Simulation summary

We ran r²SCAN+rVV10 with HSE06 band edges on Fm-3m Al(100) on P63/m Ba4Ta2O9(10-12), fit 2 (remark: this method failed a lab check: a barrier's change between two metals on one substrate) and found that its electron barrier is 1.71 eV and its hole barrier is 3.89 eV.